Calculated properties

r²SCAN+rVV10 gives an isolated slab of 6 cation layers cleaved from bulk rutile TiO<sub>2</sub> (P42/mnm) along the (110) plane (2 Lu_Ti and 1 V_O in a bare 2×1 cell of 38 Å², dopants in the first subsurface cation layer) (remark: not checked against measurements) an average change in bond vectors upon doping, cation layer 1 counted from the surface near the dopants of 0.22 Å, an average change in bond vectors upon doping, cation layer 2 counted from the surface near the dopants of 1.04 Å, an average change in bond vectors upon doping, cation layer 3 counted from the surface near the dopants of 0.19 Å, an average change in bond vectors upon doping, cation layer 4 counted from the surface near the dopants of 0.05 Å, an average change in bond vectors upon doping, cation layer 5 counted from the surface near the dopants of 0.01 Å and an average change in bond vectors upon doping, cation layer 6 counted from the surface near the dopants of 0.01 Å.

r²SCAN+rVV10 gives a free-standing (-111) slab of monoclinic (P21/c) ZrO<sub>2</sub> with 6 cation layers (clean film with 1 Ba on the Zr sublattice and 1 O vacancy per cell (A = 44 Å²), Ba in the center layers) (remark: not checked against measurements) a layer-resolved mean bond-vector change on doping, cation layer 1 from either surface, face-averaged of 0.03 Å, a layer-resolved mean bond-vector change on doping, cation layer 2 from either surface, face-averaged of 0.07 Å and a layer-resolved mean bond-vector change on doping, cation layer 3 from either surface, face-averaged of 0.37 Å.

r²SCAN+rVV10 predicts that a free-standing (101) slab of tetragonal (P42/nmc) Hf<sub>0.5</sub>Zr<sub>0.5</sub>O<sub>2</sub> with 6 cation layers (Miller indices referred to a 3.6 × 3.6 × 5.2 Å cell, Hf and Zr alternating plane by plane, unpassivated, 1 Mg on Hf sites and 1 O vacancy per 45 Å² surface cell, dopants in the central layers) (remark: not checked against measurements; includes the doped film's leaving its phase) has a layer-resolved mean bond-vector change on doping, cation layer 1 from either surface, face-averaged of 0.52 Å, a layer-resolved mean bond-vector change on doping, cation layer 2 from either surface, face-averaged of 0.54 Å and a layer-resolved mean bond-vector change on doping, cation layer 3 from either surface, face-averaged of 0.55 Å.

r²SCAN+rVV10 predicts that a free-standing (001) slab of monoclinic (P21/c) Hf<sub>0.5</sub>Zr<sub>0.5</sub>O<sub>2</sub> with 6 cation layers (Hf/Zr alternating planes, 2×1 cell, bare surfaces, 2 Sm_Hf and 1 V_O per 53 Å² cell, dopants in the subsurface cation layer of the face whose vacuum level was lower before doping) (remark: not checked against measurements) has an average bond-vector distortion on doping, cation layer 1 counted from the higher-vacuum-level face of the undoped film of 0.05 Å, an average bond-vector distortion on doping, cation layer 2 counted from the higher-vacuum-level face of the undoped film of 0.06 Å, an average bond-vector distortion on doping, cation layer 3 counted from the higher-vacuum-level face of the undoped film of 0.10 Å, an average bond-vector distortion on doping, cation layer 4 counted from the higher-vacuum-level face of the undoped film of 0.24 Å, an average bond-vector distortion on doping, cation layer 5 counted from the higher-vacuum-level face of the undoped film of 0.71 Å and an average bond-vector distortion on doping, cation layer 6 counted from the higher-vacuum-level face of the undoped film of 0.59 Å.

r²SCAN+rVV10 predicts that an isolated slab of 6 cation layers cleaved from bulk rutile GeO<sub>2</sub> (P42/mnm) along the (110) plane (Al-doped on Ge sites in a 2×1 cell, 2 Al and 1 O vacancy per 36 Å² cell, bare, dopants in the outermost cation layer) (remark: not checked against measurements) has an average change in bond vectors upon doping, cation layer 1 counted from the surface near the dopants of 0.35 Å, an average change in bond vectors upon doping, cation layer 2 counted from the surface near the dopants of 0.06 Å, an average change in bond vectors upon doping, cation layer 3 counted from the surface near the dopants of 0.02 Å, an average change in bond vectors upon doping, cation layer 4 counted from the surface near the dopants of 0.01 Å, an average change in bond vectors upon doping, cation layer 5 counted from the surface near the dopants of 0.00 Å and an average change in bond vectors upon doping, cation layer 6 counted from the surface near the dopants of 0.00 Å.

r²SCAN+rVV10 predicts that a suspended 6-cation-layer-thick TiO<sub>2</sub> membrane cut parallel to the (101) plane of anatase (I41/amd) (2×1 cell with bare faces: 1 Ce substituted for Ti, 39 Å² cell, dopant layer = outermost cation layer) (remark: not checked against measurements) has an average change in bond vectors upon doping, cation layer 1 counted from the surface near the dopants of 0.27 Å, an average change in bond vectors upon doping, cation layer 2 counted from the surface near the dopants of 0.06 Å, an average change in bond vectors upon doping, cation layer 3 counted from the surface near the dopants of 0.02 Å, an average change in bond vectors upon doping, cation layer 4 counted from the surface near the dopants of 0.01 Å, an average change in bond vectors upon doping, cation layer 5 counted from the surface near the dopants of 0.01 Å and an average change in bond vectors upon doping, cation layer 6 counted from the surface near the dopants of 0.00 Å.

r²SCAN+rVV10 gives a free-standing (111) film of 6 cation layers cut from monoclinic (P21/c) ZrO2 (bare, doped with 1 Al for Zr and 1 interstitial H per 49 Å² cell, dopants in the middle layers) (remark: not checked against measurements) a layer-resolved mean bond-vector change on doping, cation layer 1 from either surface, face-averaged of 0.03 Å, a layer-resolved mean bond-vector change on doping, cation layer 2 from either surface, face-averaged of 0.06 Å and a layer-resolved mean bond-vector change on doping, cation layer 3 from either surface, face-averaged of 0.20 Å.

r²SCAN+rVV10 predicts that a free-standing (111) film of 6 cation layers cut from monoclinic (P21/c) HfO2 (bare, doped with 1 La for Hf and 1 interstitial H per 49 Å² cell, dopants in the middle layers) (remark: not checked against measurements) has a layer-resolved mean bond-vector change on doping, cation layer 1 from either surface, face-averaged of 0.02 Å, a layer-resolved mean bond-vector change on doping, cation layer 2 from either surface, face-averaged of 0.06 Å and a layer-resolved mean bond-vector change on doping, cation layer 3 from either surface, face-averaged of 0.18 Å.